Computed values

1. sodium bromide NaBr₃ (Pnma, #62): r²SCAN+rVV10 distance to the next valence band 0.00 eV